Computed values

## (0001) face of beta-Si3N4 bearing 6.0 fluorine atoms and 6.0 NH groups per square nanometer, etch step (*N)2SiF2 + H2O(g) → (*N)SiF2(OH) + *NH (H2O breaking the Si-N back bond; once the site has reacted with 1 HF; the site also has a dative bond to *NH2), 1.50 nm² cell
HSE06-D3(BJ)//r2SCAN+rVV10 with a CCSD(T) cluster correction results
remark: r2SCAN+rVV10 missed its lab check on barriers; a higher saddle may lie on the way; a lower path may exist; other bonds change too
backward barrier: 1.98 eV

## hydroxylated α-cristobalite SiO2(101) (4.9 OH/nm², single silanols), etch step (*O)3SnF + HF(g) → (*O)2SnF2···*OH (HF adding across the Sn-O back bond; Sn in place of the reacting Si atom), 1.63 nm² cell
HSE06-D3(BJ)//r2SCAN+rVV10 with a ωB97M-V cluster correction results
remark: r2SCAN+rVV10 missed its lab check on barriers; the product has a lower form
backward barrier: 0.58 eV

## trivalent germanium defect bonded to three oxygen atoms near the boundary between nitrided GeO2 and (001) germanium, 5.1 Å into the amorphous GeO2 from interface 1, total charge 0, reaction: Ge• + HF → Ge-F + H
HISS results
remark: one path at one site in one model; the released atom ends up bonded, not free; an end point may not be fully relaxed; more than one step, with one saddle converged; the path dips below its end; not checked against measurements
backward barrier: 1.91 eV

## a Ge dangling bond (backed by two Si and one Ge) near the interface of SiO2 on relaxed Si0.5Ge0.5(001), 0.5 Å into the Si0.5Ge0.5 from interface 2, total charge 0, reaction: Ge• + NH3 → Ge-NH2 + H
hybrid DFT (HSE06) results
remark: one path at one site in one model; the bonds that change differ from those named; the released atom ends up bonded, not free; not checked against measurements
backward barrier: 0.44 eV

## O vacancy near the amorphous HfO2/amorphous InGaZnO4 interface, 5.6 Å into the amorphous HfO2 from interface 2, total charge +2, reaction: H in the O vacancy + H on a nearby anion → the vacancy + H2
DFT (r2SCAN) results
remark: one path at one site in one model; the H2 is bound to the site; the end is hardly a minimum; only one step of a longer route, starting from an intermediate; not checked against measurements
backward barrier: 0.02 eV
reaction energy: 0.13 eV

## Si DB backed by three Si atoms near the Si(001)/SiO2 interface, interface model 3, 0.8 Å into the Si from interface 2, total charge 0, reaction: Si• + NH3 → Si-NH2 + H
RPBE results
remark: one path at one site in one model; the bonds that change differ from those named; the released atom ends up bonded, not free; the products have a lower arrangement; not checked against measurements
backward barrier: 0.59 eV

## clean TiN(100), reaction MgCp2 → Mg(C5H5)* + C5H5* (dissociative adsorption), 1.16 nm² cell
rev-vdW-DF2//r2SCAN+rVV10 results
remark: r2SCAN+rVV10 missed its lab check on barriers; a higher saddle may lie on the way; a lower path may exist; a structure isn't fully relaxed; the saddle covers only a later part of the step; the saddle covers only part of the step; the saddle may be that of another motion
reverse activation barrier Ea(rev): 0.41 eV

## DB_In (back bonds to 2 P + 1 O) near the Al2O3/InP interface on the In-terminated (001) face of InP, 0.4 Å into the InP from interface 2, the lower cation-terminated (001) face of InP against Al2O3, total charge +1, reaction: In-H + H on an anion → bare In + H2
HISS results
remark: one path at one site in one model; the atom ends bonded to another, not bare; not checked against measurements
backward barrier: 0.38 eV
reaction energy: 0.47 eV